We ran r²SCAN on substitutional Ti on a Mo site at the tetragonal MoSi₂(110)/β-Si₃N₄(0001) coincidence interface (A = 0.53 nm² per solute, coincidence lattice of 3:1 surface meshes, azimuthal rotation 29.9°, Si₃N₄ strained by 3.1% and 2.8%) (remark: not checked against measurements; an idealized interface, with no sites tried inside the Si3N4; the fracture surfaces are metastable) and found that its energy to move a solute from a substitutional site in bulk MoSi₂ to the MoSi₂ fracture surface (negative if bound) is -0.81 eV.